Calculated properties

| Crystal | System | Method | Remark | net number of Mo atoms deposited per unit area per cycle at 300 °C [atoms/nm²] | net number of Mo atoms deposited per unit area per cycle at 400 °C [atoms/nm²] |
|---|---|---|---|---|---|
| Mo(allyl)Cp(CO)2/O2/H2 thermal ALD process for Mo on Mo(321) | doses: 10 Pa for 2 s then 100 Pa for 10 s then 100 Pa for 10 s, with 5 s purges | a mean-field microkinetic model on rev-vdW-DF2 (worse than guessing on published processes) | this model missed its lab check; every site acts as a step edge in the model; the precursor already loosens a ligand as it lands; the model has no sink for the precursor's carbon, so any that stays limits growth; saturation is unsure, as dense layers rebuild the surface; self-limited growth | 2.3 | 2.1 |